Computed values

GGA-PBEsol predicts that N replacing O (next to 2 Cd and 2 Zn) in orthorhombic Zn4CdO5 in #44 (1 in 15) has a net magnetic moment of the simulation cell (spin only) of 1 Bohr magnetons and a maximum site-projected spin moment of 0.448 Bohr magnetons.
optB88-vdW predicts that Cl replacing S in rhombohedral LaSAt in #166 (1 in 8) has a net magnetic moment of the simulation cell (spin only) of 0.999 Bohr magnetons and a maximum site-projected spin moment of 0.084 Bohr magnetons.
r²SCAN predicts that P replacing Mg (site 1 of 2) in β-magnesium molybdate (12.5% P) has a net magnetic moment of the simulation cell (spin only) of 1 Bohr magnetons.
GGA-PBEsol predicts that Au replacing Pb in triclinic PbK2SeTe in #2 (1 in 6) (remark: doubtful: it relaxed to a cell whose proportions differ from the given one's by over 8%) has a net magnetic moment of the simulation cell (spin only) of 1 Bohr magnetons and a maximum site-projected spin moment of 0.148 Bohr magnetons.
GGA-PBEsol gives a neutral native Br interstitial in trigonal MnSrCs2Br6 in #164 (30-atom cell) a net magnetic moment of the simulation cell (spin only) of 14 Bohr magnetons and a maximum site-projected spin moment of 4.363 Bohr magnetons.
HLE16 gives As replacing S (site 2 of 2) in monoclinic Na3BS3 (sodium orthothioborate) in #15 (1 in 12) a net magnetic moment of the simulation cell (spin only) of 1.003 Bohr magnetons and a maximum site-projected spin moment of 0.475 Bohr magnetons.
r²SCAN+rVV10 gives a neutral N-site vacancy in alpha-lithium magnesium nitride in #216 (48-atom cell) (remark: doubtful: the moment doesn't fit the electron count, so bands are partly filled on this k-mesh) a net magnetic moment of the simulation cell (spin only) of 0.782 Bohr magnetons and a maximum site-projected spin moment of 0.011 Bohr magnetons.
r²SCAN gives Cu substituting for Ni in ilmenite NiTiO3 in R-3 (12.5% Cu) (remark: not the ground state; doubtful) a net magnetic moment of the simulation cell (spin only) of 13 Bohr magnetons and a maximum site-projected spin moment of 1.657 Bohr magnetons.
HSE predicts that Te replacing I in hexagonal TlBr2I in #194 (1 in 8) has a net magnetic moment of the simulation cell (spin only) of 1 Bohr magnetons and a maximum site-projected spin moment of 0.614 Bohr magnetons.
PBEsol+D3(BJ) predicts that Br replacing S (site 1 of 3) in orthorhombic GeS2 (germanium(IV) sulfide) in #43 (1 in 24) has a net magnetic moment of the simulation cell (spin only) of 1 Bohr magnetons and a maximum site-projected spin moment of 0.344 Bohr magnetons.
GGA-PBEsol predicts that a neutral Al-on-Sb antisite (site 2 of 2) in rhombohedral Al4PAsSb2 in #160 (32-atom cell) (remark: doubtful) has a net magnetic moment of the simulation cell (spin only) of 0.032 Bohr magnetons.
r²SCAN-L gives a neutral native Fe interstitial in rhombohedral CuFeO3 in #148 (40-atom cell) (remark: not the ground state) a net magnetic moment of the simulation cell (spin only) of 22 Bohr magnetons and a maximum site-projected spin moment of 1.630 Bohr magnetons.
WC predicts that vanadium replacing W in tetragonal WAl2O6 in #136 (1 in 4) (remark: doubtful) has a net magnetic moment of the simulation cell (spin only) of 0.108 Bohr magnetons and a maximum site-projected spin moment of 0.015 Bohr magnetons.
r²SCAN+D3(BJ) predicts that a neutral Sn-site vacancy in cubic SnCd4GeO8 in #216 (56-atom cell) has a net magnetic moment of the simulation cell (spin only) of 4 Bohr magnetons and a maximum site-projected spin moment of 0.608 Bohr magnetons.
PBEsol+U predicts that a neutral O vacancy (site 3 of 3) in Gd2Si2O7 in C2/m (33-atom cell) has a net magnetic moment of the simulation cell (spin only) of 42 Bohr magnetons and a maximum site-projected spin moment of 6.852 Bohr magnetons.
GGA-PBEsol predicts that Ru replacing Ge in L12 Fe3Ge (1 in 8) (remark: doubtful) has a net magnetic moment of the simulation cell (spin only) of 49.25 Bohr magnetons.
vdW-DF2 gives Cl replacing Br in cubic NpCs2Br6 in #225 (1 in 24) (remark: not the ground state) a net magnetic moment of the simulation cell (spin only) of 12 Bohr magnetons and a maximum site-projected spin moment of 3.208 Bohr magnetons.
WC predicts that Au replacing Ge in pyrochlore indium germanate (1 in 8) has a net magnetic moment of the simulation cell (spin only) of 1 Bohr magnetons and a maximum site-projected spin moment of 0.333 Bohr magnetons.
r²SCAN gives a neutral Fr-site vacancy (4-fold site) in monoclinic IrFr4O4 in #12 (36-atom cell) (remark: not the ground state) a net magnetic moment of the simulation cell (spin only) of 11 Bohr magnetons and a maximum site-projected spin moment of 1.298 Bohr magnetons.
rVV10 predicts that Br substituting for Te (next to 3 Al) in Ga3AlTeSe3 in P3m1 (1 in 6) (remark: doubtful) has a net magnetic moment of the simulation cell (spin only) of 0.500 Bohr magnetons and a maximum site-projected spin moment of 0.034 Bohr magnetons.
r²SCAN predicts that a neutral N-site vacancy (next to 2 Al and 2 In) in orthorhombic Al4InN5 in #44 (50-atom cell) has a net magnetic moment of the simulation cell (spin only) of 1 Bohr magnetons and a maximum site-projected spin moment of 0.046 Bohr magnetons.
BLYP gives Bi replacing Te (next to 6 Li and 3 Na) in hexagonal LiNaTe in #189 (1 in 9) (remark: doubtful) a net magnetic moment of the simulation cell (spin only) of 0.407 Bohr magnetons and a maximum site-projected spin moment of 0.208 Bohr magnetons.
optPBE-vdW gives Cl replacing O (2-fold site) in orthorhombic ZnP2O4H4 in #51 (1 in 16) a net magnetic moment of the simulation cell (spin only) of 1 Bohr magnetons and a maximum site-projected spin moment of 0.179 Bohr magnetons.
PBEsol+D3 gives a neutral Cd-site vacancy (site 4 of 5) in monoclinic Cd8Se3Te5 in #8 (32-atom cell) (remark: doubtful: the moment doesn't fit the electron count, so bands are partly filled on this k-mesh) a net magnetic moment of the simulation cell (spin only) of 0.744 Bohr magnetons and a maximum site-projected spin moment of 0.294 Bohr magnetons.
r²SCAN gives a neutral N-site vacancy (3-fold site) in hexagonal Zn3LaN3 in #194 (42-atom cell) (remark: doubtful: two programs disagree under PBEsol) a net magnetic moment of the simulation cell (spin only) of 1 Bohr magnetons.
r²SCAN+rVV10 predicts that a neutral Se vacancy (site 4 of 4) in Hf2ZrS2Se4 in P3m1 (36-atom cell) (remark: doubtful: the moment doesn't fit the electron count, so bands are partly filled on this k-mesh) has a net magnetic moment of the simulation cell (spin only) of 1.556 Bohr magnetons and a maximum site-projected spin moment of 0.242 Bohr magnetons.
r²SCAN+rVV10 gives a neutral H interstitial in Hf3VO8 in C2/m (36-atom cell) a net magnetic moment of the simulation cell (spin only) of 4 Bohr magnetons and a maximum site-projected spin moment of 1.559 Bohr magnetons.
HLE17 gives a neutral Cl-site vacancy in rhombohedral AuRb2Cl in #166 (28-atom cell) (remark: doubtful) a net magnetic moment of the simulation cell (spin only) of 1 Bohr magnetons.
PBEsol+D3(BJ) predicts that Cd replacing Cu in rhombohedral beta-CuCNS (25% Cd) (remark: doubtful) has a net magnetic moment of the simulation cell (spin only) of 0.000 Bohr magnetons and a maximum site-projected spin moment of 0.000 Bohr magnetons.
r²SCAN+D3(BJ)-ATM predicts that vanadium replacing Al in chalcopyrite silver aluminium sulfide in #122 (1 in 8) has a net magnetic moment of the simulation cell (spin only) of 2 Bohr magnetons and a maximum site-projected spin moment of 1.748 Bohr magnetons.
r²SCAN gives a neutral Mg-on-Ti antisite in orthorhombic Ti2Mg2SrO7 in #44 (24-atom cell) a net magnetic moment of the simulation cell (spin only) of 2 Bohr magnetons and a maximum site-projected spin moment of 0.634 Bohr magnetons.
r²SCAN+rVV10 predicts that B replacing Zn in 2H-zinc sulphide (1 in 18) (remark: doubtful) has a net magnetic moment of the simulation cell (spin only) of 0.250 Bohr magnetons and a maximum site-projected spin moment of 0.035 Bohr magnetons.